Simulation summary

[hybrid DFT (HSE06)] tetragonal Zn2Hg2MgSe5 [I-4m2], Cd-on-Zn substitution (CdZn), 1 out of 10: calculated widest gap near the Fermi level = 1.319 eV, calculated gap between filled and empty levels = 1.319 eV
[DFT-PBEsol] (110)-oriented monoclinic HfCu2Se2Te surface [C2/m], 3.8-Å-thick slab: ionization energy = 5.4 eV
[DFT (r2SCAN)] orthorhombic AgYMg2 [Cmcm]: lattice constant a = 4.469 Å, lattice constant b = 10.36 Å, lattice constant c = 8.058 Å
[HSE03] monoclinic SbAsTe3 [C2/m], sheet, 1L nanosheet: ionization energy = 4.9 eV